Computed values

Calculations on the Ni3S2 (0001) surface (space group R32) (7.0 Å thick layer) with DFT-PBEsol yield a density of states within about 0.2 eV of the Fermi energy of 1.096 states/eV per atom.

Calculations on YNi2Sb2 (space group P4/nmm) with DFT-HSE06 yield a density of states within about 0.2 eV of the Fermi energy of 0.315 states/eV per atom.

Calculations on LaCoBC (space group P4/nmm) with DFT-PBEsol yield a density of states within about 0.2 eV of the Fermi energy of 0.957 states/eV per atom, a spin polarisation near the Fermi level of -38.55 %, a G_H of 52.98 GPa, a VRH-averaged elastic modulus E of 141.0 GPa, an elastic stiffness constant C11 of 210.8 GPa and an elastic stiffness constant C12 of 114.5 GPa.

Calculations on Ta2W3 (space group R-3m) with DFT-HSE06 yield a density of states within about 0.2 eV of the Fermi energy of 0.354 states/eV per atom.

Calculations on V3Ru4Ni (space group I4/mmm) with BEEF-vdW yield a density of states within about 0.2 eV of the Fermi energy of 1.023 states/eV per atom.

Calculations on the YCuAs2 (100) surface (space group I4/mmm) (5.8 Å thick layer) with DFT-HSE06 yield a density of states within about 0.2 eV of the Fermi energy of 0.312 states/eV per atom.

Calculations on the MnFe2Ge (110) surface (space group F-43m) (4.0 Å thick layer) with DFT (LDA) yield a density of states within about 0.2 eV of the Fermi energy of 0.885 states/eV per atom, a spin polarisation near the Fermi level of -20.05 % and a maximum atom-resolved spin moment of 2.896 Bohr magnetons.

With DFT-PBEsol, we obtain for the AuAg (001) surface (space group Imma) (16.2 Å thick layer) a density of states within about 0.2 eV of the Fermi energy of 0.293 states/eV per atom.

With DFT-PBEsol, we obtain for the (101) surface of AgCuGa4 (space group P4/mmm) (10.2 Å film) a density of states within about 0.2 eV of the Fermi energy of 0.349 states/eV per atom.

With DFT-r2SCAN, we obtain for the La5GaSe4 (100) surface (space group I4/m) (19.2 Å thick layer) a density of states within about 0.2 eV of the Fermi energy of 0.449 states/eV per atom.

With DFT-HSE06, we obtain for a (001) film of TiPSe (ca. 12 Å thick, in the ordered crystal's own setting, outermost Se sites occupied by S) a density of states within about 0.2 eV of the Fermi energy of 0.298 states/eV per atom.

Calculations on the Pd2Bi (110) surface (space group Cmc21) (10.1 Å thick layer) with MS-B86bl yield a density of states within about 0.2 eV of the Fermi energy of 0.540 states/eV per atom.